DFT results

MgHgGe2P4 (I-4); DFT-r2SCAN; magnetic moment 0.00 μB/atom
ZnBe₂Se₃ (Cc, No. 9); DFT-r2SCAN; magnetic moment 0.00 μB/atom